Computed values

formula & symmetry & theory & result \\
\hline
Cs1 Sb1 Te3 Zn1 & Cmcm, orthorhombic & r²SCAN+rVV10 & average Bader volume of Cs 38.9 Å^3; average Bader volume of Zn 16.5 Å^3; average Bader volume of Sb 24.3 Å^3; average Bader volume of Te 43.8 Å^3 \\
Rh2 Sn4 Y1 & Pnma, orthorhombic & r2SCAN & average Bader volume of Y 16.3 Å^3; average Bader volume of Rh 21.3 Å^3; average Bader volume of Sn 21.9 Å^3 \\
Cu2 Rh1 Zr3 & Cmmm, orthorhombic & r2SCAN & average Bader volume of Zr 14.9 Å^3; average Bader volume of Rh 23.1 Å^3; average Bader volume of Cu 18.3 Å^3 \\
Y2SiBr2 & R-3m & r²SCAN+rVV10 & average Bader volume of Y 16.0 Å^3; average Bader volume of Si 34.2 Å^3; average Bader volume of Br 38.0 Å^3 \\